At the rev-vdW-DF2 level, the elementary step IrCl(CO)3* → IrCl(CO)2* + CO* over Ir(111) in the presence of 5.8 preadsorbed CH3 species per nm² (A = 1.03 nm²) (remark: this method missed its lab check on clean surfaces' barriers; an adsorbed state may be short-lived; the saddle has no imaginary mode on a rigid slab; the layer rearranges into a higher form than its reference, and a lower one may exist) shows an activation barrier relative to the adsorbed reactant of 0.33 eV.